{"compound": "sodium bismuth zirconium sulfide Na₃Bi₃ZrS₈", "space_group": "#166", "method": "r2SCAN+rVV10", "remark": "doubtful", "hole conductivity effective mass (directional harmonic mean) [m₀]": 0.504}
{"compound": "intermetallic MnFe₂PtNi₂", "space_group": "#99", "method": "HSE06", "remark": "not the ground state; doubtful: it includes the strain energy of another functional's geometry", "ΔHf [eV atom⁻¹]": -0.3}
{"compound": "strontium palladium zinc germanide SrPdZnGe₂", "space_group": "#119", "method": "LDA", "average DOS within approximately ±0.2 eV of the Fermi level [states/eV per atom]": 0.342}
{"compound": "vanadium ruthenium silicide V₅RuSi₂", "space_group": "#115", "system": "neutral ruthenium vacancy, calculated in a cell of 32 atoms", "method": "r2SCAN+rVV10", "average DOS within approximately ±0.4 eV of the Fermi level [states/eV per atom]": 0.709}
{"compound": "γ′-Co₃Ti", "system": "nickel substituting for cobalt, 1 out of 24", "method": "r2SCAN", "remark": "doubtful", "ΔE_sub [eV]": -0.3}
{"compound": "HgCd₂C₃N₆", "space_group": "#12", "method": "PBEsol+D3(BJ)", "remark": "doubtful: it includes the strain energy of another functional's geometry", "ΔH_mix relative to CdCN₂ (R3̄m) and HgCN₂ (R3̄m) [meV atom⁻¹]": -0.122}
{"compound": "barium titanium oxide Ba₄Ti₃O₁₀", "space_group": "#42", "method": "PBEsol", "calculated largest energy gap near the Fermi level [eV]": 2.184, "calculated HOMO-LUMO gap [eV]": 2.184}
{"compound": "NiAgIn2", "space_group": "Imm2", "system": "(100) surface, 8.8 Å film", "method": "TM", "work function φ [eV]": 4.1}